First-principles data

Task: estimate the r2SCAN+rVV10//rev-vdW-DF2 result for the reaction Ir(hfac)(CO)2(g) + CH3CH2I(g) + 3/2 H2(g) → Ir(s) + 2 CF3CHO(g) + C2H2(g) + 2 CO(g) + CH4(g) + HI(g) (hfac: hexafluoroacetylacetonate) (remark: this method missed its lab check, putting depositions too far uphill).
Answer: electronic reaction energy 4.49 eV, reaction free energy with each gas at 1 bar (200 °C) 1.38 eV, reaction free energy with each gas at 1 bar (300 °C) 0.78 eV and reaction free energy with each gas at 1 bar (400 °C) 0.19 eV